Calculated properties

At the MACE-MPA-0 (machine-learned potential) level, Mg4GeSiO8 (Ima2) shows a bulk modulus B of 149 GPa. According to PBE+D3(BJ), Ta2WMoSe8 (Pmm2, orthorhombic) (remark: doubtful: the average over energy may be far from the value at the Fermi level itself, and can even change the other way) has a mean density of states in a window of roughly ±0.4 eV centred on EF of 0.469 states/eV per atom. According to DFT-PBE, In4SbAs2P (P-42m) has a highest Γ-point phonon frequency of the simulation cell of 271.6 1/cm and a mixing energy relative to In4As3P and In4Sb3P in the P-43m structure of 12.78 meV atom⁻¹. According to r²SCAN+D3(BJ), CdIn4As4S (R3m, rhombohedral) (remark: doubtful: it includes the strain energy of another functional's geometry) has a formation energy of -0.4 eV per atom. At the DFT-PBE level, Cl_Se in a sheet of ZrSnS2Se2 (Cl doping level: 12.5%) shows a workfunction of 5.7 eV. At the DFT (r2SCAN) level, Va_Si (q = 0) (site 3 of 3) in ordered Ge1.5Si1.5N4 (Pm, monoclinic) (28 atoms per supercell, pure elements as reference) shows a defect formation enthalpy ΔHf of 11.4 eV. According to HSE06@PBE, the (010) surface of InGa2P3 (Imm2) (5.9 Å film) has a theoretical Eg of 0.8 eV. At the DFT-PBEsol level, Cu substituting for Ti (site 1 of 2) in HfZrTi2S8 (Pm) (1 in 4) shows a cell parameter a of 6.431 Å, a lattice constant b of 3.700 Å, a c lattice constant of 9.785 Å, a mean distance between the dopant and its 7 nearest neighbours of 2.608 Å and a change in average atomic volume of 0.799 %. At the PBE+D3(BJ) level, a 2D sheet of Ga3SeS2 (C2/m, monoclinic) (3L) shows a cleavage energy of 0.3 J/m^2. At the DFT (r2SCAN) level, Cu_i (q = 0) in CaCN2 (R-3m, rhombohedral) (supercell size: 52 atoms) shows a maximum host-atom displacement of 0.200 Å. According to MACE-MPA-0 (machine-learned potential), the Ga2AlAs3 (010) surface (Cm, monoclinic) (6.0 Å thin film) has a surface formation energy of 0.6 J/m^2. According to DFT (LDA), TaWS4 (P-6m2) has a mean density of states in a window of roughly ±0.4 eV centred on EF of 0.334 states/eV per atom.